Computed values

V2CS (R-3m), neutral V vacancy, 28-atom cell | rMS-RPBEl | electronic DOS in a window of about ±0.4 eV centered on the Fermi energy: 0.571 states/eV per atom
rhombohedral Ti-Pt compound Ti₄Pt₃ (R3̄, No. 148) | DFT-PBEsol | electronic DOS in a window of about ±0.4 eV centered on the Fermi energy: 1.037 states/eV per atom
monoclinic SnS (tin sulfide) (P2₁/m, No. 11) | hybrid DFT (HSE06) | computed largest gap near EF: 0.659 eV | computed E_LUMO − E_HOMO: 0.659 eV; vs expt.: SnS (Pnma): band gap = 1.06 eV (single crystal, 300 K, indirect, XPS and IPES)
tetragonal RbLiWO₄ (rubidium lithium tungsten oxide) (I4̄, No. 82), (100)-oriented surface, d_slab = 5.8 Å | SG4 | IP: 6.03 eV
rhombohedral NaAg₂BiBr₆ (sodium silver bismuth bromide) (R3, No. 146), neutral Hᵢ, 30-atom cell, chemical potentials of the pure elements | DFT-PBEsol | energy of formation: 1.50 eV
hexagonal W₂VCN₂(112̄0) (P6̄m2, No. 187), d_slab = 8.5 Å | hybrid DFT (HSE06) | work function φ: 4.91 eV
rhombohedral Zn₃Cd₅Se₂Te₆ (R3m, No. 160), neutral Va_Zn (next to 3 Se and 1 Te), calculated in a cell of 48 atoms | DFT (r2SCAN) | average outward breathing displacement of the defect's nearest neighbours: 0.084 Å | largest atomic shift in the host crystal: 0.462 Å
Pd2CuAl (I4/mmm) | hybrid DFT (HSE06) | electronic DOS in a window of about ±0.4 eV centered on the Fermi energy: 0.199 states/eV per atom
tetragonal Ta-Rh-Ni-Cu compound TaRhNiCu(100) (I4̄m2, No. 119), d_slab = 3.8 Å | HSE12s (remark: doubtful: it includes the strain energy of another functional's geometry) | γ_surf: 2.50 J/m2
orthorhombic MgZnO₂ (magnesium zinc oxide) (Pmma, No. 51), (100)-oriented surface, d_slab = 14.8 Å | HSE12 | IP: 6.36 eV
trigonal SrRh₂P₂ (strontium rhodium phosphide) (P3₂21, No. 154), Ru_Rh (site 2 of 2), on 1 of 12 sublattice sites | r²SCAN+rVV10 | substitution energy: 0.49 eV
tetragonal Ca-Rh-Al compound CaRhAl₅ (P4/mmm, No. 123) | DFT (r2SCAN) | unit-cell parameter a: 4.291 Å | c: 6.884 Å